Ta (tantalum) in Im-3m, Ru dissolved
functional: RPBE on r²SCAN geometries
remark: the same calculation in r2SCAN missed its lab check on differences between solutes
equilibrium activation energy for diffusion by the vacancy mechanism, relative to its most stable site: 4.46 eV

Ir (iridium) in Fm-3m, Na dissolved
functional: PBEsol on r²SCAN geometries
remark: the same calculation in r2SCAN missed its lab check on differences between solutes
equilibrium activation energy for diffusion by the vacancy mechanism, relative to its most stable site: 4.46 eV

Nb in Im-3m, dissolved Ti
functional: DFT (r2SCAN)
remark: this method missed its lab check on differences between solutes
equilibrium activation energy for diffusion by the vacancy mechanism, relative to its most stable site: 3.23 eV

Rh (rhodium) in Fm-3m, Al dissolved
functional: PBEsol on r²SCAN geometries
remark: the same calculation in r2SCAN missed its lab check on differences between solutes
equilibrium activation energy for diffusion by the vacancy mechanism, relative to its most stable site: 3.94 eV